Formula, Case, Method, Remark, Result
"wurtzite AlN doped with La (25% of all cation sites), with the dopants restricted to alternating c-planes", "monodomain state, Al36La12N48 cell at its equilibrium lattice parameters", GGA-PBEsol, not checked against measurements, piezoelectric stress constant e33 0.89 C/m2; piezoelectric stress constant e31 -0.43 C/m2; piezoelectric stress constant e15 -0.64 C/m2; effective e31 of a clamped film -0.74 C/m2
Sc-doped wurtzite Zn0.67Mg0.33O with Sc on 4.17% of cation sites and charge-compensating vacancies on 2.08% of cation sites, "zero stress, one Zn29Mg16Sc2O48 special quasirandom structure (SQS), single-domain", HSE, not checked against measurements; functionals disagree widely, piezoelectric stress constant e33 2.46 C/m2
"Pca2₁ ZrO2 with 18.8% Tm on cation sites, compensated by vacancies on 4.69% of O sites", "zero stress, single Zr26Tm6O61 SQS, single domain, axis 1 ∥ long axis, axis 3 ∥ P (fluorite reference)", r²SCAN, not checked against measurements; the polar phase is strongly distorted; functionals disagree widely, piezoelectric stress constant e33 0.23 C/m2
hexagonal wurtzite BeO, "stress-free, single domain", r2SCAN+rVV10, not checked against measurements, piezoelectric stress constant e33 0.28 C/m2; piezoelectric stress constant e31 -0.18 C/m2; piezoelectric stress constant e15 -0.06 C/m2; effective e31 of a clamped film -0.23 C/m2
wurtzite ZnO with Li on 16.7% of the cation sites and B on 16.7% of the cation sites, "stress-free, one quasi-random Zn32Li8B8O48 cell, single domain", r2SCAN+rVV10, not checked against measurements, piezoelectric stress constant e33 1.35 C/m2; piezoelectric stress constant e31 -0.48 C/m2; piezoelectric stress constant e15 -0.38 C/m2; effective e31 of a clamped film -1.17 C/m2
wurtzite Al0.75Sc0.25N with charge-compensating vacancies on 4.17% of cation sites and 4.17% of N sites, "zero stress, one Al34Sc12N46 special quasirandom structure (SQS), single-domain", r2SCAN+rVV10, -, piezoelectric stress constant e33 2.82 C/m2; piezoelectric stress constant e31 -0.58 C/m2; piezoelectric stress constant e15 -0.18 C/m2; effective e31 of a clamped film -2.35 C/m2
"polar orthorhombic (Pca2_1) Hf0.5Zr0.5O2, La on 3.12% of cation sites, Y on 3.12% of cation sites, compensating O vacancies on 1.56% of O sites", "zero stress, single Hf15Zr15LaYO63 SQS, single domain, axis 1 ∥ long axis, axis 3 ∥ P (fluorite reference)", DFT-LDA, not checked against measurements, piezoelectric stress constant e33 -1.68 C/m2; piezoelectric stress constant e31 -1.05 C/m2; piezoelectric stress constant e32 -1.63 C/m2; piezoelectric stress constant e15 -0.13 C/m2; piezoelectric stress constant e24 0.70 C/m2
wurtzite GaN with Zn on 12.5% of the cation sites and Hf on 12.5% of the cation sites, "stress-free, one quasi-random Ga36Zn6Hf6N48 cell, single domain", DFT-LDA, not checked against measurements, piezoelectric stress constant e33 1.56 C/m2; piezoelectric stress constant e31 -0.60 C/m2; piezoelectric stress constant e15 -0.29 C/m2; effective e31 of a clamped film -1.24 C/m2
wurtzite AlN co-doped with Mg (25% of cation sites) and Ta (12.5% of cation sites), "(0001) thin film under -2% biaxial strain, one quasirandom Al30Mg12Ta6N48 supercell, monodomain state", r²SCAN, not checked against measurements, piezoelectric stress constant e33 1.41 C/m2; piezoelectric stress constant e31 -0.64 C/m2; piezoelectric stress constant e15 -0.41 C/m2; effective e31 of a clamped film -1.18 C/m2
polar orthorhombic (Pca21) ZrO2 with Mg on 3.12% of the cation sites and W on 3.12% of the cation sites, "zero stress, single Zr30MgWO64 SQS, single domain, axis 1 ∥ long axis, axis 3 ∥ P (fluorite reference)", GGA-PBEsol, not checked against measurements, piezoelectric stress constant e33 -1.63 C/m2; piezoelectric stress constant e31 -1.95 C/m2; piezoelectric stress constant e32 -1.85 C/m2; piezoelectric stress constant e15 -0.31 C/m2; piezoelectric stress constant e24 0.76 C/m2
wz-Al0.67Sc0.33N with a cation-site B concentration of 16.7%, "(0001) thin film under +2% biaxial strain, one quasirandom Al24Sc16B8N48 supercell, monodomain state", GGA-PBEsol, not checked against measurements, piezoelectric stress constant e33 3.16 C/m2; piezoelectric stress constant e31 -0.49 C/m2; piezoelectric stress constant e15 -0.20 C/m2; effective e31 of a clamped film -2.91 C/m2
wz-Ga0.75Sc0.25N with a cation-site B concentration of 4.17%, "zero stress, one Ga34Sc12B2N48 special quasirandom structure (SQS), single-domain", DFT-LDA, not checked against measurements, piezoelectric stress constant e33 1.57 C/m2; piezoelectric stress constant e31 -0.55 C/m2; piezoelectric stress constant e15 -0.27 C/m2; effective e31 of a clamped film -1.29 C/m2
wurtzite GaN with B on 4.17% of the cation sites, "(0001) film at -2% biaxial strain, one quasi-random Ga46B2N48 cell, single domain", DFT-LDA, not checked against measurements, piezoelectric stress constant e33 0.56 C/m2; piezoelectric stress constant e31 -0.65 C/m2; piezoelectric stress constant e15 -0.41 C/m2; effective e31 of a clamped film -0.78 C/m2
wurtzite AlN with Gd on 33.3% of the cation sites, "(0001) film at -2% biaxial strain, one quasi-random Al32Gd16N48 cell, single domain", DFT-LDA, not checked against measurements, piezoelectric stress constant e33 1.45 C/m2; piezoelectric stress constant e31 -0.88 C/m2; piezoelectric stress constant e15 -0.69 C/m2; effective e31 of a clamped film -1.61 C/m2
wz-Ga0.75Sc0.25N with a cation-site Gd concentration of 8.33%, "zero stress, one Ga32Sc12Gd4N48 special quasirandom structure (SQS), single-domain", GGA-PBEsol, not checked against measurements, piezoelectric stress constant e33 1.88 C/m2; piezoelectric stress constant e31 -0.54 C/m2; piezoelectric stress constant e15 -0.28 C/m2; effective e31 of a clamped film -1.55 C/m2
wurtzite ZnO with Be on 25% of the cation sites, "stress-free, one quasi-random Zn36Be12O48 cell, single domain", DFT-LDA, not checked against measurements; functionals disagree widely, piezoelectric stress constant e33 1.16 C/m2
"Pca2₁ Hf0.5Zr0.5O2 with 6.25% Sm on cation sites, compensated by vacancies on 1.56% of O sites", "zero stress, single Hf15Zr15Sm2O63 SQS, single domain, axis 1 ∥ long axis, axis 3 ∥ P (fluorite reference)", r2SCAN+rVV10, not checked against measurements, piezoelectric stress constant e33 -1.57 C/m2; piezoelectric stress constant e31 -1.44 C/m2; piezoelectric stress constant e32 -1.70 C/m2; piezoelectric stress constant e15 -0.22 C/m2; piezoelectric stress constant e24 0.65 C/m2
"polar orthorhombic (Pca21) ZrO2 with Gd on 6.25% of the cation sites, Ga on 6.25% of the cation sites and compensating vacancies on 3.12% of the O sites", "stress-free, one quasi-random Zr28Gd2Ga2O62 cell, single domain, axis 1 the long one and 3 along the polarization as counted from fluorite", r2SCAN+rVV10, not checked against measurements; functionals disagree widely, piezoelectric stress constant e33 -0.99 C/m2
"Pca2₁ HfO2 with 6.25% Ni on cation sites, compensated by vacancies on 3.12% of O sites", "zero stress, single Hf30Ni2O62 SQS, single domain, axis 1 ∥ long axis, axis 3 ∥ P (fluorite reference)", r²SCAN, not checked against measurements, piezoelectric stress constant e33 -0.79 C/m2; piezoelectric stress constant e31 -1.20 C/m2; piezoelectric stress constant e32 -1.10 C/m2; piezoelectric stress constant e15 -0.13 C/m2; piezoelectric stress constant e24 0.59 C/m2
polar orthorhombic (Pca21) ZrO2 with Ca on 6.25% of the cation sites and W on 6.25% of the cation sites, "zero stress, single Zr28Ca2W2O64 SQS, single domain, axis 1 ∥ long axis, axis 3 ∥ P (fluorite reference)", r²SCAN, not checked against measurements, piezoelectric stress constant e33 -1.77 C/m2; piezoelectric stress constant e31 -2.64 C/m2; piezoelectric stress constant e32 -2.09 C/m2; piezoelectric stress constant e15 -0.37 C/m2; piezoelectric stress constant e24 0.74 C/m2
Hf-doped wurtzite Al0.67Sc0.33N with Hf on 12.5% of cation sites and charge-compensating vacancies on 4.17% of cation sites, "zero stress, one Al24Sc16Hf6N48 special quasirandom structure (SQS), single-domain", r2SCAN+rVV10, not checked against measurements; functionals disagree widely, piezoelectric stress constant e33 3.42 C/m2
"Pca2₁ ZrO2 with 3.12% Mn on cation sites, compensated by vacancies on 1.56% of O sites", "zero stress, single Zr31MnO63 SQS, single domain, axis 1 ∥ long axis, axis 3 ∥ P (fluorite reference)", r2SCAN+rVV10, not checked against measurements, piezoelectric stress constant e33 -1.48 C/m2; piezoelectric stress constant e31 -1.49 C/m2; piezoelectric stress constant e32 -1.84 C/m2; piezoelectric stress constant e15 -0.22 C/m2; piezoelectric stress constant e24 0.70 C/m2
Zr-doped wurtzite AlN with Zr on 6.25% of cation sites and charge-compensating vacancies on 2.08% of cation sites, "(0001) thin film under +3% biaxial strain, one quasirandom Al44Zr3N48 supercell, monodomain state", r²SCAN, not checked against measurements, piezoelectric stress constant e33 2.68 C/m2; piezoelectric stress constant e31 -0.43 C/m2; piezoelectric stress constant e15 -0.07 C/m2; effective e31 of a clamped film -1.65 C/m2
wurtzite Al0.75Sc0.25N in which Hf replaces 8.33% of the cations and C replaces 8.33% of the anions, "zero stress, one Al32Sc12Hf4C4N44 special quasirandom structure (SQS), single-domain", HSE, not checked against measurements, piezoelectric stress constant e33 2.60 C/m2; piezoelectric stress constant e31 -0.74 C/m2; piezoelectric stress constant e15 -0.21 C/m2; effective e31 of a clamped film -2.24 C/m2